DFT results

Crystal & Case & Method & Remark & 0/-1 CTL referenced to the VBM of amorphous Si$_{3}$N$_{4}$ [eV] \\
\hline
near-interface V_O in a SiO$_{2}$/Si$_{3}$N$_{4}$ stack & 0.2 Å from interface 1 on the amorphous Si$_{3}$N$_{4}$ side & HISS & one site in one model; the carrier is trapped on other atoms nearby; the same calculation in HSE06 missed its lab check & 3.98 \\